Simulation summary

Y6WS12 (space group R-3, #148), biaxially strained by -2.4% in the (0001) plane; DFT-HSE06; calculated energy band gap: 1.24 eV